According to ωB97M-V//r²SCAN+rVV10, the reaction [CH3S]* + HfCl4 → Cl* + [CH3S]HfCl3 at a full inhibitor layer of methanethiol (bound by MeSH + OH* → CH3S* + H2O; 3.3 per nm²), less one molecule per cell, on amorphous HfO2 with 6.7×10¹⁴ OH/cm² (1.19 nm² cell) (remark: not checked against measurements; in the adsorbed product the ligand only bridges to the surface; one patch of a glass that a learned potential made) has an E(adsorbed products) − E(separated reactants) of -1.67 eV. At the rev-vdW-DF2//r²SCAN+rVV10 level, the reaction [C4H9S]* + Ru(tmm)(CO)3 → [C4H9S]Ru(tmm)(CO)2* + CO (Ru(tmm)(CO)3 = tricarbonyl(trimethylenemethane)ruthenium) at a full inhibitor layer of butanethiol (bound by BuSH → C4H9S* + H*; 2.5 per nm²) on clean (100) surface of TiC (1.21 nm² cell) (remark: not checked against measurements) shows an E(adsorbed products) − E(separated reactants) of -0.28 eV and a reaction energy from the separated reactants to the separated products of 0.48 eV. At the r²SCAN+rVV10 level, the reaction O-H* + HfCl4 → O-HfCl3* + HCl at a full inhibitor layer of pyridine (bound by pyridine → C5H4N* + H*; 2.0 per nm²), less one molecule per cell, on Mo native oxide, modeled as a-MoO3 with 4.1 OH/nm² (1.46 nm² cell) (remark: not checked against measurements; a structure isn't fully relaxed; one patch of a glass that a learned potential made) shows an E(adsorbed products) − E(separated reactants) of -1.41 eV. According to r²SCAN+rVV10, the reaction [C4H10O3P]* + Ru(tmm)(CO)3 → [C4H10O3P]Ru(tmm)(CO)2* + CO (Ru(tmm)(CO)3 = tricarbonyl(trimethylenemethane)ruthenium) at a full inhibitor layer of butylphosphonic acid (bound by BuPO3H2 → PC4H10O3* + ½ H2; 5.4 per nm²), less one molecule per cell, on clean (0001) surface of cobalt (1.47 nm² cell) (remark: not checked against measurements; other bonds change too) has a reaction energy from the separated reactants to the separated products of 2.71 eV. According to ωB97M-V//r²SCAN+rVV10, the reaction Si-H* + RuO4 → Si-(RuO4·H)* on alpha-cristobalite SiO2(101) with 4.9 surface Si-H sites/nm² (1.63 nm² cell) (remark: not checked against measurements) has an E(adsorbed products) − E(separated reactants) of -4.50 eV. According to HSE06-D3(BJ)//r²SCAN+rVV10, the reaction [C5H7O2]* + TiCl4 → Cl* + [C5H7O2]TiCl3* at a full inhibitor layer of acetylacetone (enol) (bound by Hacac + OH* → C5H7O2* + H2O; 2.0 per nm²), less one molecule per cell, on amorphous TiO2 with 4.1×10¹⁴ OH/cm² (1.46 nm² cell) (remark: not checked against measurements; one patch of a glass that a learned potential made) has an E(adsorbed products) − E(separated reactants) of -0.72 eV. At the optB88-vdW//r²SCAN+rVV10 level, the reaction Ru(tmm)(CO)3 → Ru(tmm)(CO)2* + CO (Ru(tmm)(CO)3 = tricarbonyl(trimethylenemethane)ruthenium) on hydroxylated rutile SnO2(110), with 4.7 terminal OH and 4.7 bridging OH per nm² (1.29 nm² cell) (remark: not checked against measurements; sensitive to the slab's thickness) shows an E(adsorbed products) − E(separated reactants) of 0.42 eV, a reaction energy from the separated reactants to the separated products of 0.68 eV and an energy required to desorb the gaseous product of 0.26 eV. At the ωB97M-V//r²SCAN+rVV10 level, the reaction MoOF3* + H2 → MoHF3(OH)* on amorphous Al2O3 with 7.2 OH per nm², carrying the product of O-H* + MoOF4 → O-MoOF3* + HF (1.11 nm² cell) (remark: not checked against measurements; one patch of a glass that a learned potential made; the slab has a lower form) shows an E(adsorbed products) − E(separated reactants) of 0.83 eV. At the optB88-vdW//r²SCAN+rVV10 level, the reaction Ru(EtCp)2 → Ru(EtCp)* + EtCp* (Ru(EtCp)2 = bis(ethylcyclopentadienyl)ruthenium) on clean (110) surface of NiAl (0.92 nm² cell) (remark: not checked against measurements) shows a reaction energy to the adsorbed products relative to the separated reactants (annealed surface) of -0.40 eV. At the optB88-vdW//r²SCAN+rVV10 level, the reaction C5H15N2Si* → CH3* + C4H12N2Si* at a full inhibitor layer of tris(dimethylamino)(methyl)silane (bound by SiMe(NMe2)3 → SiC5H15N2* + C2H6N*; 1.3 per nm²) on clean (110) surface of molybdenum (1.54 nm² cell) (remark: r2SCAN+rVV10 missed its lab check on layers' densities and losses; the products may lie far above their lowest places) shows a reaction energy to the adsorbed products of 0.41 eV. At the rev-vdW-DF2//r²SCAN+rVV10 level, the reaction [C6H12S]H* + RuO4 → [C6H12S]ORuO2(OH)* at a full inhibitor layer of hexanethiol (bound by HexSH → C6H13S* + ½ H2; 5.6 per nm²) on clean (100) surface of TiN (1.78 nm² cell) (remark: not checked against measurements) shows an E(adsorbed products) − E(separated reactants) of -1.03 eV. According to HSE06-D3(BJ)//r²SCAN+rVV10, the reaction Ru(acac)2(CO)2 → Ru(acac)2(CO)* + CO (Ru(acac)2(CO)2 = bis(acetylacetonato)dicarbonylruthenium) on hydroxylated m-ZrO2(-111) surface (4.5 bridging OH/nm²) (1.33 nm² cell) (remark: not checked against measurements) has an E(adsorbed products) − E(separated reactants) of -1.03 eV, a reaction energy from the separated reactants to the separated products of -0.47 eV, an E(separated products) − E(separated reactants), with the surface annealed of -0.85 eV and an energy required to desorb the gaseous product of 0.56 eV. According to optB88-vdW//r²SCAN+rVV10, the reaction N-H* + Ru(tmm)(CO)3 → N-Ru(CO)3(tmm·H)* (Ru(tmm)(CO)3 = tricarbonyl(trimethylenemethane)ruthenium) at a full inhibitor layer of 1,2-ethanedithiol (bound by ethanedithiol + NH2* → C2H5S2* + NH3; 3.4 per nm²) on amorphous Si3N4 with 4.3 NH2 and 4.3 NH per nm² (1.16 nm² cell) (remark: not checked against measurements; its edge-sharing tetrahedra may be unusually reactive; one patch of a glass that a learned potential made; the reference layer relaxed to a lower form; the slab has a lower form) has an E(adsorbed products) − E(separated reactants) of 1.16 eV. According to rev-vdW-DF2//r²SCAN+rVV10, the reaction [C4H10O3Si]H* + Hf(NMe2)4 → [C4H10O3Si]Hf(NMe2)3* + HNMe2 (Hf(NMe2)4 = tetrakis(dimethylamido)hafnium) at a full inhibitor layer of butyltrihydroxysilane (bound by Si(nBu)(OH)3 → SiC4H11O3* + ½ H2; 5.1 per nm²), less one molecule per cell, on clean (0001) surface of ruthenium (1.57 nm² cell) (remark: not checked against measurements; a product has no bond to the surface, and might desorb; the reference layer relaxed to a lower form) has an E(adsorbed products) − E(separated reactants) of -0.32 eV and a reaction energy from the separated reactants to the separated products of -0.13 eV. According to r²SCAN+rVV10, the reaction O-H* + MoCl5 → O-MoCl4* + HCl on hexagonal-phase La2O3(0001) hydroxylated to 10.0 OH groups/nm² (1.20 nm² cell) (remark: not checked against measurements; the slab has a lower form; the surface has many forms, and lower ones may exist) has an E(adsorbed products) − E(separated reactants) of -2.91 eV, a reaction energy from the separated reactants to the separated products of -2.77 eV and an energy required to desorb the gaseous product of 0.14 eV. According to optB88-vdW//r²SCAN+rVV10, the reaction HfCl4 → HfCl3* + Cl* at a full inhibitor layer of octylphosphonic acid (bound by OctPO3H2 → PC8H18O3* + ½ H2; 5.4 per nm²) on clean (110) surface of tungsten (1.48 nm² cell) (remark: not checked against measurements; includes a rearrangement of the surface; other bonds change too; the inhibitors move aside, over an unknown barrier) has an E(adsorbed products) − E(separated reactants) of -0.12 eV. At the rev-vdW-DF2//r²SCAN+rVV10 level, the reaction HfCp(OMe)3 → Hf(C5H5)(OMe)2* + OMe* (HfCp(OMe)3 = (cyclopentadienyl)trimethoxohafnium) at a full inhibitor layer of acetylacetone (enol) (bound by Hacac → C5H7O2* + ½ H2; 2.7 per nm²) on clean (111) surface of copper (1.48 nm² cell) (remark: not checked against measurements; a product has no bond to the surface, and might desorb; the inhibitors move aside, over an unknown barrier) shows an E(adsorbed products) − E(separated reactants) of -0.67 eV. According to optB88-vdW//r²SCAN+rVV10, the reaction MoO2Cl2 → MoO2Cl* + Cl* at a full inhibitor layer of butanethiol (bound by BuSH + OH* → C4H9S* + H2O; 5.7 per nm²), less one molecule per cell, on wurtzite CoO(0001) with 5.7 bridging OH per nm² (a model of cobalt's native oxide) (1.40 nm² cell) (remark: not checked against measurements; a product has no bond to the surface, and might desorb; a surface atom is drawn up, over an unknown barrier; this method nearly closes the oxide's gap) has an E(adsorbed products) − E(separated reactants) of -1.20 eV. According to optB88-vdW//r²SCAN+rVV10, the reaction O-H* + HfCl4 → O-HfCl3* + HCl at a full inhibitor layer of trimethoxy(propyl)silane (bound by Si(nPr)(OMe)3 + H* → SiC5H13O2* + CH4O; 2.0 per nm²) on amorphous WO3 with 4.1 OH per nm² (a model of tungsten's native oxide) (1.46 nm² cell) (remark: not checked against measurements; one patch of a glass that a learned potential made) has an E(adsorbed products) − E(separated reactants) of -0.48 eV and a reaction energy from the separated reactants to the separated products of -0.17 eV.